At the PBEsol on HSE06 geometries level, the Al_Si–Pt_Si center in c-silicon (charge 0, spin 1/2, about C1 symmetry, nucleus: Si with 3 Si at 2.34 to 2.36 Å and 1 Al at 2.43 Å, 6.07 Å from the atom with the most spin) (remark: the isotropic part lacks core polarization) shows an isotropic hyperfine interaction with the ²⁹Si nucleus of -25.6 MHz and an anisotropic ²⁹Si hyperfine constant b (A∥ = a + 2b) of -5.98 MHz.
According to r²SCAN on HSE06 geometries, interstitial H in 4H-SiC (space group P63mc) (4H polytype, charge 0, spin 1/2, about C3v symmetry, nucleus: Si with 4 C at 1.88 to 1.89 Å, 2.48 Å from the atom with the most spin, mean of 3 alike) (remark: this charge is never the stable one; the isotropic part lacks core polarization) has an isotropic hyperfine interaction with the ²⁹Si nucleus of -15.5 MHz and an anisotropic ²⁹Si hyperfine constant b (A∥ = a + 2b) of -1.34 MHz.
At the HSE06 level, Ta on Si's site in β-Si3N4 (space group P63/m) (charge 0, spin 1/2, about Cs symmetry, nucleus: Si with 4 N at 1.70 to 1.73 Å, 3.2 Å from the atom with the most spin) (remark: the isotropic part lacks core polarization) shows an isotropic hyperfine interaction with the ²⁹Si nucleus of -29.3 MHz and an anisotropic ²⁹Si hyperfine constant b (A∥ = a + 2b) of -1.98 MHz.
At the r²SCAN on HSE06 geometries level, F on O's site next to Ge on Si's site in α-quartz SiO2 (space group P3221) (charge 0, spin 1/2, about C1 symmetry, nucleus: Si with 4 O at 1.60 to 1.61 Å, 3.17 Å from the atom with the most spin) (remark: the isotropic part lacks core polarization) shows an isotropic hyperfine interaction with the ²⁹Si nucleus of -6.25 MHz and an anisotropic ²⁹Si hyperfine constant b (A∥ = a + 2b) of -1.33 MHz.